Computed values

CdNiF4, (010)-oriented slab, about 10 Å thick ({110} on the underlying tetragonal axes), with Cl for the outermost F
functional: DFT (PBEsol)
total magnetic moment per atom: 0.33 μB/atom

Hf3Zr2Ti2N7 (C2/m), (001) surface, 13.9 Å film
functional: r2SCAN+SOC
surface energy σ: 2.34 J/m²

CoNi2Cu3Al6 (#65), Pt replacing Ni, 1 in 4
functional: r2SCAN meta-GGA
remark: doubtful
total magnetic moment per cell: 1.869 Bohr magnetons
maximum spin magnetic moment on a single atom: 1.004 Bohr magnetons

Ba2AuP (#166), neutral P vacancy, 28-atom cell
functional: HSE06 hybrid DFT
remark: doubtful: the moment doesn't fit the electron count, so bands are partly filled on this k-mesh
calculated widest band gap in the vicinity of the Fermi level: 0.566 eV
calculated energy gap between occupied and unoccupied states: 0.000 eV
total magnetic moment per cell: 1.25 Bohr magnetons
maximum spin magnetic moment on a single atom: 0.012 Bohr magnetons

(010)-oriented NiSn2 surface (#62), 4.0 Å film
functional: HISS
remark: doubtful
DOS within ~0.2 eV of EF: 0.494 states/eV per atom

AcPtI, neutral Ac vacancy in a sheet, 24-atom cell
functional: DFT (PBEsol)
calculated widest band gap in the vicinity of the Fermi level: 0.766 eV
calculated energy gap between occupied and unoccupied states: 0.000 eV

Ni3Sn-type Ni3In, Au replacing In, 1 in 6
functional: HSE06 hybrid DFT
remark: doubtful: the cells may be in different spin or electronic states, so their differences needn't come from the stated change
DOS within ~0.4 eV of EF: 0.258 states/eV per atom
spin polarization near the Fermi level: -14.38 %
total magnetic moment per cell: 12.8 Bohr magnetons
maximum spin magnetic moment on a single atom: 0.882 Bohr magnetons

TaWMo3N5 (#156), neutral N vacancy (site 3 of 5), 40-atom cell, from the pure elements
functional: HSE06 hybrid DFT
remark: doubtful: it includes the strain energy of another functional's geometry
formation energy: 1.91 eV

common salt (NaCl) (#71), Se replacing Cl, under +0.75% of biaxial strain in the (110) plane, 1 in 16
functional: DFT (PBEsol)
a-axis length: 3.990 Å
b-axis lattice constant: 3.997 Å
cell length c: 5.653 Å
mean dopant–neighbour distance over the 6 closest atoms: 2.914 Å
ΔV_atom/V_atom: 1.630 %

CaHf3N4 (P63/mmc), Nb substituting for Ca, 1 in 6
functional: HSE06 hybrid DFT
DOS within ~0.4 eV of EF: 0.200 states/eV per atom

MnCo2Ge (Fm-3m), Zn substituting for Ge, 1 in 8
functional: r2SCAN meta-GGA
a-axis length: 5.679 Å
mean dopant–neighbour distance over the 8 closest atoms: 2.493 Å
ΔV_atom/V_atom: -0.327 %

SrY2Al9 (#166), neutral Y interstitial, 48-atom cell
functional: r2SCAN+SOC
DOS within ~0.4 eV of EF: 0.440 states/eV per atom